Computed values

Task: estimate the PBE0-D3(BJ) result for the gas-phase reaction MoO2Cl2 + HF → MoO2FCl + HCl.
Answer: imaginary frequency of the transition state (absolute value) 501 cm⁻¹, breaking F-H bond length in the transition state 1.274 Å, breaking Mo-Cl bond length in the transition state 2.606 Å, transition-state Cl-H bond length (bond being formed) 1.442 Å and transition-state Mo-F bond length (bond being formed) 2.045 Å

Task: estimate the PBE0-D3(BJ) result for the gas-phase reaction Ta(iPr)Cl4 → TaHCl4 + propene.
Answer: imaginary frequency of the transition state (absolute value) 344 cm⁻¹, breaking C-H bond length in the transition state 1.692 Å, breaking Ta-C bond length in the transition state 2.545 Å and transition-state Ta-H bond length (bond being formed) 1.770 Å

Q: What does PBE0-D3(BJ) give for the gas-phase reaction Mo(OMe)6 → MoH(OMe)5 + HCHO?
A: The imaginary frequency of the transition state (absolute value) is 189 cm⁻¹, the breaking C-H bond length in the transition state is 1.702 Å, the breaking Mo-O bond length in the transition state is 2.849 Å and the transition-state Mo-H bond length (bond being formed) is 1.721 Å.

Q: What does PBE0-D3(BJ) give for the gas-phase reaction SiH3(NMe2) → SiH4 + MeN=CH2?
A: The imaginary frequency of the transition state (absolute value) is 956 cm⁻¹, the breaking C-H bond length in the transition state is 1.941 Å, the breaking Si-N bond length in the transition state is 1.827 Å and the transition-state Si-H bond length (bond being formed) is 1.755 Å.